Compound	Symmetry	Method	Result
BaSi₂O₂N₂	Cmc2₁, No. 36	DFT-r2SCAN	field gradient Vzz (O) 3.01 ×10²¹ V/m²; field gradient's asymmetry (O) 0.40; quadrupole coupling size (O) 1.86 MHz; highest NQR line (O) 0.543 MHz; field gradient Vzz (N) -3.62 ×10²¹ V/m²; field gradient's asymmetry (N) 0.07
Y₂Au₃ZnAl₄ intermetallic	P4̄m2, No. 115	DFT-r2SCAN	reflectance (450 nm) 48 %; reflectance (550 nm) 44 %; reflectance (633 nm) 50 %; reflectance (650 nm) 56 %
La₂Pd₃AuAl₄ intermetallic	P4̄m2, No. 115	DFT-r2SCAN	bulk modulus 103 GPa
sodium indium neptunium selenide Na₂InNpSe₄	P2/m, No. 10	r²SCAN+rVV10	magnetic moment 0.49 μB per atom
PdSc₆As₂S₃	C2/m, No. 12	DFT-r2SCAN	mean Bader charge (Sc) 1.65 e; mean Bader charge (Pd) -1.67 e; mean Bader charge (As) -1.77 e; mean Bader charge (S) -1.56 e
chromium rhodium oxide CrRh₂O₆	P4₂/mnm, No. 136	DFT-r2SCAN	mean spins within spheres (Cr) 1.76 μB
YZn2Sn2	Cmcm	DFT-r2SCAN	elastic constant (C11) 130 GPa; elastic constant (C12) 48.5 GPa; elastic constant (C13) 44.3 GPa; elastic constant (C22) 94.0 GPa; elastic constant (C23) 50.8 GPa; elastic constant (C33) 122 GPa
NaNpO₅P	C2/c, No. 15	DFT-r2SCAN	site moments (Np) 2.51 μB
ScMg₂Zn₆ intermetallic	P6/mmm, No. 191	DFT-r2SCAN	field gradient Vzz (Sc) -0.30 ×10²¹ V/m²; field gradient's asymmetry (Sc) 0.00; quadrupole coupling size (Sc) 1.57 MHz; highest NQR line (Sc) 0.337 MHz; field gradient Vzz (Mg) -0.29 ×10²¹ V/m²; field gradient's asymmetry (Mg) 0.00
GaVO4	Cmcm	DFT-r2SCAN	distance to the next valence band 0.31 eV
LiB₁₃C₂	Imma, No. 74	DFT-r2SCAN	bulk modulus 207 GPa
CoIn6Sn2	P-62m	DFT-r2SCAN	mean Bader basin volume (Co) 16.0 Å³; mean Bader basin volume (In) 23.4 Å³; mean Bader basin volume (Sn) 29.2 Å³